Computed values

## Pd7Sn8 (space group P2/m)
PET-MAD-S 1.6 (machine-learned potential) results
ΔH_f: -0.45 eV atom⁻¹

## tetragonal SrBe2PAs (space group I4mm, No. 107)
HSE results
remark: doubtful: it includes the strain energy of another functional's geometry
ΔH_f: -0.75 eV atom⁻¹